Compound	Case	Functional	new Ga-P bond length in the product [Å]	new Cl-Ga bond length in the product [Å]
clean GaP(110)	reaction GaCl3(g) → GaCl2* + Cl* (dissociative adsorption; GaCl2 goes to the P atom and Cl to the Ga atom) at two bonded surface atoms (bare Ga and bare P), 1.25 nm² cell	r²SCAN+rVV10	2.24	2.18